Computed values

r2SCAN+rVV10 with HSE06 band edges run on tetragonal InGaP2(100) [zincblende (110)]/tetragonal ZnGeP2(101) stack finished: VBM of InGaP2 relative to ZnGeP2 = 0.0797 eV, CBM of InGaP2 relative to ZnGeP2 = -0.00724 eV
r2SCAN+rVV10 run on cubic Ge(100) on cubic BaSnO3(110), fit 3 finished: work per unit area to separate the interface into two free surfaces = 1.52 J/m^2, minimum interfacial distance = 1.79 Å, interface dipole (ID) = -0.0395 eV